Calculated properties

AM05 predicts that Sr₂In₆Pb (P3̄m1, no. 164) (remark: doubtful: it includes the strain energy of another functional's geometry) has an E_f of -0.33 eV per atom.
DFT (LDA) gives Co₂Pd₂Pt (I4mm, no. 107) (with the lattice vectors of Co₂Pd₂Ni) a magnetic moment per atom of 0.77 Bohr magnetons per atom.